DFT results

Q: What does r²SCAN+rVV10 give for ScSbCl₆ (R3, rhombohedral)?
A: The highest Γ-point phonon frequency without LO–TO splitting is 312 cm⁻¹, the wavenumber of the most intense Raman band in the 120–400 cm⁻¹ region is 248 cm⁻¹, the dS/dΩ of the strongest Raman line within 120–400 cm⁻¹ is 151.2 10⁻⁹ per cm and steradian, the total Raman scattering efficiency in the 120–400 cm⁻¹ range (excluding LO modes) is 638.1 10⁻⁹ per cm and steradian and the contribution of the strongest Raman mode between 120 and 400 cm⁻¹ to the total peak area above 50 cm⁻¹ (without longitudinal optical modes) is 17 %.